First-principles data

Q: What does r2SCAN give for Ca4CuAuN2 (space group Amm2)?
A: The magnitude of e²qQ/h at the Au site is 269 MHz and the maximum gold nuclear quadrupole resonance (NQR) frequency is 139 MHz.

Task: estimate the r2SCAN result for AuCaF<sub>4</sub> (space group I4/mcm, tetragonal).
Answer: magnitude of e²qQ/h at the Au site 82.9 MHz and maximum gold nuclear quadrupole resonance (NQR) frequency 45.3 MHz